Calculated properties

B$_2$NP (space group No. 156), (10$\bar{1}$0) in-plane biaxial strain of +2% by r2SCAN => mean atomic volume 9.1 Å3/atom
CaSn$_2$Br$_6$ (calcium tin bromide) (space group No. 166) by r2SCAN+rVV10 => mean atomic volume 33.3 Å3/atom
Hf-Ir-Ga compound HfIr$_2$Ga (space group No. 139), (001) in-plane biaxial strain of -2.4% by TM => mean atomic volume 15.1 Å3/atom
SrRuIrS$_6$ (strontium ruthenium iridium sulfide) (space group No. 149) by HSE06 => mean atomic volume 19.0 Å3/atom
Nb4GaSi (space group I422) by MACE-MPA-0 (machine-learned potential) => mean atomic volume 16.8 Å3/atom
4H-SnS2 (space group P63mc) by r2SCAN+D3(BJ) => mean atomic volume 23.0 Å3/atom
Be$_4$SeTe$_3$ (space group No. 115), pressurized to 4 GPa by PBEsol => mean atomic volume 19.6 Å3/atom
In$_2$SnS (indium tin sulfide) (space group No. 122), (001) in-plane biaxial strain of -1.5% by LDA => mean atomic volume 29.2 Å3/atom